DFT results

[transition-state theory on optB88-vdW//r²SCAN+rVV10 (no better than guessing on published processes)] bare Ru(0001) against SiOCH (modelled by methylated amorphous SiO2 with 2.8 Si-CH3 and 1.4 OH per nm²), initial uptake of bis(ethylcyclopentadienyl)ruthenium after the inhibitor 1,2-ethanedithiol (100 Pa; a layer with a one-molecule gap in each cell wherever it stays), precursor at 10 Pa (remark: r2SCAN+rVV10 missed its lab check on sticking probabilities; first steps on ideal surfaces, not a film's selectivity; one patch of a glass that a learned potential made; the limits are for a further step that takes 1 s or no time; the slab may have a lower form; this approach missed its lab check on selectivity; uptake on Ru(0001) may be too high; uptake on SiOCH may be too high): lower bound on the base-10 logarithm of the uptake rate on Ru(0001) relative to SiOCH at 150 °C = 14.4, upper limit of log10 of the uptake rate on Ru(0001) over that on SiOCH at 150 °C = 18.1